First-principles data

Ir$_2$P$_3$RuSc$_3$ (space group #38), -1% biaxial strain in the (010) plane / PET-OMAD-S (machine-learned potential) / mean atomic volume: 14.5 Å³/atom